DFT results

TaNbMo3 in Cm
functional: PBEsol
average DOS within approximately ±0.2 eV of the Fermi level: 0.535 states/eV per atom

Rh3 Ru7 in No. 156
functional: PBE
average DOS within approximately ±0.2 eV of the Fermi level: 0.969 states/eV per atom

ordered In0.5Al0.5As in No. 38
functional: RPBE
average DOS within approximately ±0.2 eV of the Fermi level: 0.572 states/eV per atom
mean Fermi velocity ⟨vF⟩: 6.024 10⁵ m/s

ZrVTe8 in P422, -0.5% uniaxial strain along [110]
functional: PBEsol
average DOS within approximately ±0.2 eV of the Fermi level: 0.377 states/eV per atom
spin polarisation in the vicinity of the Fermi level: 16.58 %
maximum local spin moment: 0.632 Bohr magnetons
strain energy: 0.135 meV atom⁻¹
uniaxial normal stress (compression negative): -0.385 GPa

La1 Ni2 Si3 in No. 191, (0001) plane strained biaxially by +1.6%
functional: PBE
average DOS within approximately ±0.2 eV of the Fermi level: 0.476 states/eV per atom

NiCu3 in Pmmm, -2.4% biaxial strain in the (001) plane
functional: PBE
average DOS within approximately ±0.2 eV of the Fermi level: 0.502 states/eV per atom
mean Fermi velocity ⟨vF⟩: 5.055 10⁵ m/s
strain energy: 10.89 meV atom⁻¹
mean biaxial stress (tension positive): -6.280 GPa

Ir3 Pa1 in No. 221, (001) plane strained biaxially by +2.4%
functional: optB86b-vdW
average DOS within approximately ±0.2 eV of the Fermi level: 0.523 states/eV per atom
mean Fermi velocity ⟨vF⟩: 5.781 10⁵ m/s
strain energy: 24.68 meV atom⁻¹
mean biaxial stress (tension positive): 9.435 GPa

Nb1 Sb1 Se2 Te2 in No. 187
functional: LAK
average DOS within approximately ±0.2 eV of the Fermi level: 0.654 states/eV per atom

Ni1 P4 Sn3 in No. 121, at 4 GPa
functional: PBE
remark: doubtful
average DOS within approximately ±0.2 eV of the Fermi level: 0.069 states/eV per atom

C3 Si2 Ti1 in No. 44
functional: r2SCAN+rVV10
average DOS within approximately ±0.2 eV of the Fermi level: 0.395 states/eV per atom

SnReS2Se2 in P3m1
functional: PBE
average DOS within approximately ±0.2 eV of the Fermi level: 0.482 states/eV per atom

Fe1 Ni1 Pt1 in No. 44, same cell size and shape as FeCoNi
functional: PBEsol
average DOS within approximately ±0.2 eV of the Fermi level: 1.118 states/eV per atom
mean Fermi velocity ⟨vF⟩: 3.088 10⁵ m/s
spin polarisation in the vicinity of the Fermi level: 20.27 %
maximum local spin moment: 2.285 Bohr magnetons

Co3 Pd1 Si4 in No. 146, at 16 GPa
functional: PBE
average DOS within approximately ±0.2 eV of the Fermi level: 0.401 states/eV per atom

FeB-type TiSi
functional: r2SCAN
average DOS within approximately ±0.2 eV of the Fermi level: 0.258 states/eV per atom

alpha-Ta
functional: PBE
average DOS within approximately ±0.2 eV of the Fermi level: 1.341 states/eV per atom
mean Fermi velocity ⟨vF⟩: 5.909 10⁵ m/s

Ni2GeSi in P21
functional: r2SCAN
average DOS within approximately ±0.2 eV of the Fermi level: 0.340 states/eV per atom